Simulation summary

## monoclinic zirconium oxide (space group P2_1/c), gallium–carbon defect pair (Ga_Zr–C_O), charge 0, spin 1/2, on the O site with 3 Zr at a mean 2.09 Å, about C1 symmetry, nucleus: Zr with 7 O at 2.05 to 2.30 Å and 1 C at 2.76 Å, 2.76 Å from the atom with the most spin
hybrid DFT (HSE06) results
remark: this charge is never the stable one; the isotropic part lacks core polarization
Zr-91 spin-dipolar hyperfine constant A_dip (A∥ = A_iso + 2A_dip): -2.60 MHz